First-principles data

PBE gives a two-dimensional crystal of Ca₂FeO₃Cl (-1% biaxial strain in its plane) a magnetization M of 0.59 Bohr magnetons per atom.

WC predicts that NiAs-type chromium antimonide has a magnetization M of 1.39 Bohr magnetons per atom.

PBE+U gives SrGdCuSe3 (space group Pnma) a magnetization M of 1.17 Bohr magnetons per atom.

PBEsol predicts that Co₂MoAl (space group Fm3̄m) has a magnetization M of 0.62 Bohr magnetons per atom.